When interstitial O near the interface of amorphous SiO2 on amorphous InGaZnO4 (model 2) (4.0 Å into the amorphous InGaZnO4 from interface 2, bonded to 2 In + 1 Zn at charge +2, bonded to 2 In + 1 Zn at charge -2) is calculated with HSE (remark: one site in one model; the defect moves or rebonds away from this site; this method missed its lab check), the ε(+1/0) − E_VBM, a-InGaZnO4 is 1.19 eV, the energy from the +1/0 transition level up to the amorphous InGaZnO4 CBM is 1.44 eV, the ε(+1/0) − E_VBM, a-SiO2 is 1.92 eV and the energy from the +1/0 transition level up to the amorphous SiO2 CBM is 5.55 eV.
When substitutional C on an O site with added H near the amorphous Al2O3/amorphous InGaZnO4 interface (depth in a-InGaZnO4 = 3.5 Å, relative to interface 2) is calculated with HISS (remark: one site in one model; a metastable level in HSE06; the glass itself may hold the carrier; includes a wider rearrangement of the stack; an unsure charge correction; the same calculation in HSE06 missed its lab check), the ε(+3/+2) − E_VBM, a-InGaZnO4 is 3.41 eV and the ε(+2/+1) − E_VBM, a-InGaZnO4 is 2.67 eV.